Computed values

Crystal, Symmetry, Functional, Remark, Result
delafossite CuPrO2, -, r2SCAN meta-GGA, 4f moments left out, net magnetic moment μ 0.0 Bohr magnetons per atom
Al16HgBa7O32, "P1, #1", r²SCAN0, -, heat of formation -3.3 eV per atom
MoNbB3, "Cmcm, #63", r2SCAN meta-GGA, -, atomic volume 10 Å³ per atom
Al2Ta, "Pnma, #62", r2SCAN meta-GGA, -, atomic volume 16 Å³ per atom